Calculated properties

Crystal	System	Functional	Remark	Result
Mo(110) (clean surface)	reaction FC6H4NH2 → C6H5FN* + H* (by C-H scission), 1.12 nm² cell	rev-vdW-DF2//r2SCAN+rVV10	not checked against measurements	reaction energy from the separated reactants to the adsorbed products -3.03 eV
amorphous SiO2 with 4.1 OH per nm²	band of the N-C stretch of CH2 bonded to C and N (mixed with the rock of CH3 bonded to C; C-C stretch of CH3 bonded to C; one mode per cell) at the reacting site after the step O-H* + Hf(NEtMe)4 → O-Hf(NEtMe)3* + HNEtMe, 1.5 nm² cell	rev-vdW-DF2	one small patch, and a learned potential made the glass; the product may have lower forms	average length of the bonds undergoing the stretching vibration 1.468 angstrom
tetragonal (P42/nmc) Hf0.5Zr0.5O2 with Y on 6.25% of the cation sites, Ge on 3.12% of the cation sites and compensating vacancies on 1.56% of the O sites	stress-free, one quasi-random Zr15Hf14Y2GeO63 cell	PBEsol	the same calculation in r2SCAN+rVV10 missed its lab check	E − E_Pca2_1 -8.6 meV per formula unit
MgO	Zr<sub>Mg</sub> defect, charge +2	HSE06	-	on-site IFC of Zr (isotropic) 28.4 eV/Å²